A neutral missing Se atom (3-fold site) in a sheet of Bi2SSe2 (supercell of 35 atoms) was studied in HSE06 (remark: doubtful), where its ionization energy equals 5.98 eV.

The (010) surface of AuAsTe in Cm, #8 (6.0 Å thick layer) was studied in r2SCAN, where its ionization energy equals 5.00 eV.

The (11-20) surface of LaAuO in R-3m (4.1 Å film) was studied in PBEsol, where its ionization energy equals 4.00 eV.

Within HSE03, a sheet of MgNi3F8 in R-3m (2 layers) is found to have an ionization energy of 9.52 eV.

Within LDA, the (11-20) surface of Ga5NP3As in R3m, #160 (7.5 Å thick layer) is found to have an ionization energy of 5.44 eV.

The (110) surface of ZnO2 in Pa-3, #205 (3.4 Å thick layer) was studied in r2SCAN, where its ionization energy equals 6.42 eV.

Within r2SCAN, a 2D form of TiS2I2 is found to have an ionization energy of 6.12 eV.

The (100) surface of KAuO2 in Cmcm (10.8 Å film) was studied in WC, where its ionization energy equals 3.67 eV.

A sheet of SnAt2 in P63mc (1 layer) was studied in HSE06, where its ionization energy equals 5.83 eV.

Experimentally, SiO2 (amorphous) has an ionisation energy of 9.4 eV. Within r2SCAN, the (101) surface of alpha-cristobalite SiO2 in P41212, #92 (4.1 Å thick layer) is found to have an ionization energy of 8.66 eV.

Within optB88-vdW, the (001) surface of K5HBr4 in I4/mmm, #139 (16.0 Å thick layer) is found to have an ionization energy of 4.25 eV.

The (110) surface of frankdicksonite (BaF2) (6.5 Å thick layer) was studied in PBEsol+D3 (remark: doubtful: the pseudopotential, basis or grid may have caused an error), where its ionization energy equals 5.81 eV.